(111) surface of TiN with a full NH overlayer where the next nitrogen layer would lie, O atom (bonded to Ti of the surface) of adsorbed atomic O, areal coverage of 1.08 per square nanometer
functional: RPBE ΔSCF on r2SCAN+rVV10 geometries
remark: its lab check passed, but had no case like this; an idealized termination; a bond of the surface opens
O 1s core-level binding energy (CLBE, Fermi-level reference, aligned to one measured peak): 529.05 eV

anatase TiO2 supercell of 16 formula units with 1 Ti replaced by Bi and 1 H added interstitially, zero-stress geometry in Pm, lowest-energy atomic arrangement found, directions of the perfect anatase cell, taking a ≤ b
functional: DFT-LDA
remark: not checked against measurements
lattice constant a: 3.736 Å
cell length b: 3.764 Å
unit-cell dimension c: 9.831 Å
volume per f.u.: 34.57 Å^3
max(abs(α − 90°), abs(β − 90°), abs(γ − 90°)): 0.3 deg

amorphous InGaZnO4 surface with 6.9 OH groups per nm², band of the O-H stretch of hydrogen-bonded OH bonded to Ga and In (one mode per cell) at the reacting site before the step O-SiH3* + H2O → O-SiH2(OH)* + H2 (earlier: SiH3(NiPr2) binds at O-H and loses NiPr2 as HNiPr2), A_cell = 1.2 nm²
functional: r2SCAN+rVV10
remark: not checked against measurements; one small patch, and a learned potential made the glass
surface-normal component of the infrared intensity per cell: 10 km/mol

the reaction SiI3N(C(CH3)(NCH(CH3)2))(CH(CH3)2)* → SiI2N(C(CH3)(NCH(CH3)2))(CH(CH3)2)* + I* on Ni/Si-terminated NiSi(010) (axes b < a < c)
functional: RPBE//rev-vdW-DF2
remark: not checked against measurements; the surface itself rearranges; a lower, chelated state may have been missed; may include a sideways shift of the top layer, which this method favours
surface reaction energy ΔE, each adsorbate in its own cell: -0.98 eV

an N dangling bond (backed by two Si) with added H near the interface of Si3N4 on the polar faces of GaN, 4.6 Å into the amorphous Si3N4 from interface 2, the N face, (000-1), of GaN against Si3N4
functional: HSE06 hybrid DFT
remark: one site in one model; shallow levels aren't counted; a lower structure may be missing; a form with H as a separate proton is probably lower
stable charge state for EF from EV to EC in GaN: 0.00 e

Zr–O bond cleavage in Zr(OH)3-OZr(OH)3 (a cluster model of ZrO2) by HF2⁻ in aqueous solution, 3 additional explicit water molecules, 1 M etchant, pathway in which the metal first binds the incoming group
functional: ωB97M-V/SMD//B3LYP-D4
remark: this method missed its lab check; the metal has fewer neighbors than in many solids, so may react far more easily than its film; the metal may hold too few waters; ωB97M-V's barriers on metals are below measured ones; forms with a further bridge, which can be much lower, were left out
gas-phase electronic contribution to the activation free energy at 25 °C: 37.6 kJ/mol
ΔΔG‡_solv (continuum model, 25 °C): 10.7 kJ/mol
zero-point energy contribution to the Gibbs free energy of activation at 25 °C: -0.7 kJ/mol
thermal enthalpy term ΔH‡_therm of the Gibbs energy of activation at 25 °C: -2.2 kJ/mol
ΔG‡ − ΔH‡ at 25 °C (entropic term, −TΔS‡): 4.0 kJ/mol

Ni at the Σ13 (510)[001] symmetric tilt grain boundary in bcc Mo, one solute atom per 0.76 nm²
functional: DFT (PBEsol)
remark: only its sign in r2SCAN was checked against measurements
effect of solute on work of separation, per solute atom, Rice-Wang (positive = cohesion-enhancing, negative = embrittling), without solute rearrangement to other surface sites: 0.19 eV

solid In(tBu)3, molecular solid, P21/c, 4 f.u. per primitive cell
functional: PBE0-D4//rev-vdW-DF2
remark: the same calculation in rev-vdW-DF2 missed its lab check on differences between like compounds; melting and decomposition are ignored; this method overstates metal-organics' vapor pressures, on average over tenfold; a very soft mode may overstate the entropy and pressure
common logarithm of the equilibrium vapor pressure in Pa at 0 °C: 2.7
common logarithm of the equilibrium vapor pressure in Pa at 25 °C: 3.9
common logarithm of the equilibrium vapor pressure in Pa at 50 °C: 4.9
common logarithm of the equilibrium vapor pressure in Pa at 100 °C: 6.5
sublimation temperature at 1 Torr vapor pressure: 264 K

Ge(001)-(2×1):Cl surface, apart from the reacting sites, reaction F* + H* → HF(g) (recombinative desorption) at the two atoms of one dimer (Ge-F and Sn-H), lateral cell area of 2.56 nm²
functional: HSE06-D3(BJ)//r2SCAN+rVV10 with a ωB97M-V cluster correction
remark: r2SCAN+rVV10 missed its lab check on barriers
Ea: 1.85 eV
backward barrier from the adsorbed products: 1.28 eV

WSi2 (I4/mmm), C11b structure, in tension along [111], other stresses relaxed
functional: r2SCAN meta-GGA
remark: past the first instability in r2SCAN
elastic strain energy per atom under a tensile strain of 12.5%: 246.0 meV per atom
elastic strain energy per atom under a tensile strain of 15%: 327.7 meV per atom
elastic strain energy per atom under a tensile strain of 17.5%: 411.5 meV per atom
elastic strain energy per atom under a tensile strain of 18.1%: 432.3 meV per atom
elastic strain energy per atom under a tensile strain of 18.8%: 453.2 meV per atom
elastic strain energy per atom under a tensile strain of 19.4%: 473.9 meV per atom

interface model of monoclinic HfO2(001) on a-SiO2, O atom (bonded to 2 Hf at 1.91 to 1.95 Å with an angle of 141°; 5.1 Å from the defect's centre; 1.0 Å into the monoclinic HfO2 from the interface) at interstitial H (charge -1; 4.2 Å into the monoclinic HfO2 from the interface) in a stack
functional: HSE06 ΔSCF
remark: atoms' shifts narrowly missed their lab check; one small model of the interface
ΔEB(O 1s) relative to the average inside defect-free monoclinic HfO2: -0.76 eV

Al(N(CH3)2)3Cl(ad) → Al(N(CH3)2)3(ad) + Cl(ad) on Ni2Al3(10-11) (Al-terminated)
functional: rev-vdW-DF2
remark: this method puts whole depositions too far uphill
surface reaction energy ΔE, each adsorbate in its own cell: -0.36 eV

cobalt metal (Co) (#194), under [10-11] uniaxial tensile stress
functional: DFT (PBEsol)
total magnetic moment of the 2-atom cell at a tensile strain of 0%: 3.14 Bohr magnetons
total magnetic moment of the 2-atom cell at a tensile strain of 1%: 3.15 Bohr magnetons
total magnetic moment of the 2-atom cell at a tensile strain of 2.5%: 3.16 Bohr magnetons
total magnetic moment of the 2-atom cell at a tensile strain of 5%: 3.19 Bohr magnetons
total magnetic moment of the 2-atom cell at a tensile strain of 6.2%: 3.2 Bohr magnetons
total magnetic moment of the 2-atom cell at a tensile strain of 7.5%: 3.21 Bohr magnetons

In-site-doped InSb (F-43m) with 9.0×10²⁰ Be atoms per cm³ (6.25% of that sublattice), ordered neutral dopants, r2SCAN+rVV10 lattice parameters of the pristine host, spin-orbit coupling neglected
functional: r2SCAN meta-GGA
remark: the same calculation in HSE06 missed its lab check
increase in the optical gap ΔEg,opt (undoped host, rigid bands, equal hole density): 0.615 eV
rigid-band m*_opt of the dopant-free host at matched hole concentration: 0.400 m0
ħω_p (unscreened, undoped host in the RBA, equal hole density): 1.76 eV

O_i near the a-HfO2/1L-WS2 interface, 0.1 Å into the monolayer WS2 from interface 1, bonded to 1 S at charge 0, bonded to 1 H + 1 Hf at charge -2
functional: HSE06+D3(BJ)
remark: one site in one model; a metastable level; the defect moves or rebonds away from this site; this method missed its lab check
ε(-1/-2) − E_VBM (monolayer WS2): 0.18 eV
thermodynamic (-1/-2) charge-state transition level below the CB minimum of single-layer WS2: 1.89 eV
(-1/-2) charge transition level above the VBM of amorphous HfO2: 1.43 eV
CTL (-1/-2) depth below the a-HfO2 CBM: 4.12 eV

zircon (ZrSiO4), hydrogen–vacancy complex (H_i–Va_O), charge -2, spin 1/2, about C1 symmetry, nucleus: Si with 4 O at 1.59 to 1.64 Å, 3.23 Å from the atom with the most spin
functional: HSE06 hybrid DFT
remark: the isotropic part lacks core polarization
eigenvalue of A(²⁹Si) closest to zero: -9.50 MHz
²⁹Si A-tensor principal component of second-largest magnitude: -9.89 MHz
²⁹Si principal hyperfine coupling constant of largest magnitude: -12.3 MHz

product complex for the gas-phase ligand-exchange reaction RhHCl2 + BH3 → RhH2Cl + BH2Cl, triplet electronic state
functional: ωB97M-V//ωB97X-D3(BJ)
remark: not checked against measurements
ΔH(298 K) relative to separated reactants: -123.9 kJ/mol

second transition state in the aqueous cleavage of the Si-O bond of Si(OH)3-OH by H3PO4, 2 further explicit waters, etchant at 1 mol/L, associative path; at this point: H transfer
functional: ωB97M-V/SMD//B3LYP-D4
Wiberg bond index of the Si–O bond to the leaving group: 0.55
IAO partial charge of the central Si: 1.90 e
charge of the departing O atom in the intrinsic atomic orbital basis: -0.75 e

hydrogen-passivated Ge(100)-2×1 surface with one hydrogen atom on each dimer atom, etch step (*Ge)GeF3 + HF(g) + NH3(g) → *GeH + GeF4(g) + NH3(g) (HF breaking the last Ge-Ge back bond, with NH3 as the proton's relay; once the site has reacted with 2 HF), 1.28 nm² slab model
functional: r2SCAN+rVV10
remark: the saddle covers only part of the step
ΔZPE‡ (relative to the adsorbed state): -0.11 eV
transition-state ZPVE relative to that of the separated reactants: 0.03 eV

amorphous indium gallium zinc oxide with an atomic ratio of In:Ga:Zn = 2:3:1, In atom (bonded to 5 O; to 6 O without the defect; 2.33 Å from the defect) at an O vacancy (charge 0; the missing O was bonded to 1 In and 2 Ga; nearest metals Ga at 1.6 Å, Ga at 1.6 Å, In at 2.3 Å, Ga at 3.5 Å and Ga at 3.8 Å)
functional: HSE06 on r2SCAN geometries
remark: such values missed their lab check, which had only other elements; a learned potential made the glass; the sign means little, as η is near 1
¹¹⁵In nuclear quadrupole coupling constant (C_Q): 154 MHz

amorphous In-Ga-O with In:Ga = 2:1, O atom (bonded to 4 In; 2.32 Å from the defect) at an O vacancy (charge +2; the missing O was bonded to 4 In; nearest metals In at 2.2 Å, In at 2.4 Å, In at 2.6 Å, In at 2.7 Å and In at 3.5 Å)
functional: r2SCAN meta-GGA
remark: not checked against measurements; a learned potential made the glass; without the cell's charged background, about 0.2 eV higher per unit of positive charge; with the core hole its sign may differ
O 1s BE shift (initial state only) vs. mean O BE of the defect-free film: 0.50 eV
ΔEB(O 1s, initial state) with respect to the same site in the defect-free cell: 0.73 eV

monoclinic hafnium(IV) oxide, osmium atom occupying a hafnium lattice site, charge +3, spin 1/2, about C1 symmetry, nucleus: Hf with 7 O at 2.03 to 2.27 Å, 3.46 Å from the atom with the most spin
functional: PBEsol on HSE06 geometries
remark: hardly checked against measurements for such a metal; the isotropic part lacks core polarization
isotropic hyperfine coupling constant of ¹⁷⁷Hf: 17.3 MHz
axial part (A∥ − A_iso)/2 of the ¹⁷⁷Hf hyperfine tensor: 2.25 MHz

H-saturated diamond(111) with every topmost C atom capped by one H, etch step (*C)3CH + H2O(g) → (*C)2CH(OH) + *CH (H2O breaking the C-C back bond), 0.88 nm² slab model
functional: HSE06-D3(BJ)//r2SCAN+rVV10 with a ωB97M-V cluster correction
remark: not checked against measurements
binding energy of the reactant to the surface (negative if bound): -0.10 eV
product energy minus the sum of the isolated reactant energies: 5.43 eV

β-Si3N4(0001) with 6.0 NH2 and 6.0 NH per nm², C atom (in a molecule with no bond to the surface; bonded to 3 H and C) of intact adsorbed Si(nPr)(OMe)3, coverage 0.67 per nm²
functional: HSE06 ΔSCF on r2SCAN+rVV10 geometries
remark: not checked against measurements
core-level C 1s binding-energy shift (relative to C bonded to 3 H and C in gaseous Si(nPr)(OMe)3): -1.06 eV

rutile tin(IV) oxide (#136), vacancy–antimony complex (Va_Sn–Sb_Sn), charge -2, spin 1/2, about C1 symmetry, nucleus: Sn with 6 O at 2.02 to 2.08 Å, 2.06 Å from the atom with the most spin
functional: PBEsol on HSE06 geometries
remark: not fully relaxed; the isotropic part lacks core polarization
isotropic component of the tin-119 hyperfine tensor: 256 MHz
anisotropic part (A∥ − a)/2 of the ¹¹⁹Sn hyperfine interaction: 3.75 MHz

wurtzite aluminium nitride, zirconium–yttrium complex (Zr_Al–Y_Al), charge +1, atom: Zr with 5 N at 2.03 to 2.76 Å, part of the defect
functional: r2SCAN ΔSCF
remark: such values missed their lab check, which had only other elements
ΔEB(Zr 3d) relative to Zr_Al (q = +1): -0.20 eV
initial-state Zr 3d binding-energy shift with respect to the Zr_Al defect with charge +1: -0.17 eV
final-state screening term in ΔEB(Zr 3d) relative to Zr_Al(q = +1): -0.03 eV

the reactant complex of the gas-phase insertion WO2Cl2 + GeH2 → WO2(GeH2Cl)Cl, singlet
functional: r2SCAN-D4//ωB97X-D3(BJ)
remark: not checked against measurements
ΔH(298 K) relative to separated reactants: -105.2 kJ/mol

gaseous IrH, name: iridium monohydride
functional: G0W0@ωB97X-D3(BJ)//ωB97X-D3(BJ)
remark: not checked against measurements
binding energy of occupied level 1 counted down from the HOMO, degenerate levels counted once: 8.2 eV
binding energy of occupied level 2 counted down from the HOMO, degenerate levels counted once: 8.5 eV
binding energy of occupied level 3 counted down from the HOMO, degenerate levels counted once: 9.1 eV
binding energy of occupied level 4 counted down from the HOMO, degenerate levels counted once: 9.3 eV
binding energy of occupied level 5 counted down from the HOMO, degenerate levels counted once: 10.1 eV
binding energy of occupied level 6 counted down from the HOMO, degenerate levels counted once: 12.2 eV

alpha-quartz germanium(IV) oxide, hafnium atom occupying a germanium lattice site, spin-polarized, total moment 1 μB at charge state +1 and 0 μB at charge state 0
functional: HISS + one-dimensional multiphonon theory with HSE06 coupling
remark: from an extrapolated curve; near or past the s-wave limit, so it only shows fast capture; such values missed their lab check badly, and real capture can be far faster
σp(T = 300 K) for direct multiphonon capture of a hole at a defect of charge 0: 1.4e-15 cm²

bare 4H-SiC(11-20), N atom (bonded to 2 C and Hf, and to Si of the surface; one of 3 alike) of intact adsorbed Hf(NMe2)4, areal coverage of 0.93 per square nanometer
functional: HSE06 ΔSCF on r2SCAN+rVV10 geometries
remark: not checked against measurements; partly dissociated, with a bond stretched by over 18%
N 1s BE shift from N attached to 2 C and one Hf in TDMAHf vapor: 2.11 eV

(01-12) surface of InF3, reaction In(CF3COO)3* → In vacancy + In(CF3COO)3(g) at a top In atom (originally bonded to 6 F), A = 1.17 nm² per surface cell
functional: r2SCAN+rVV10
remark: not checked against measurements; a state may be metastable
desorption energy (E_des) of the etch product: 4.20 eV

N_2O≡As in place of N_2O≡Si• near the interface of Si2N2O on Si(001), 3.4 Å from interface 2 on the amorphous Si2N2O side
functional: r2SCAN meta-GGA
remark: one site in one model; shallow levels aren't counted
charge state stable for all Fermi levels in the Si band gap: 0.00 e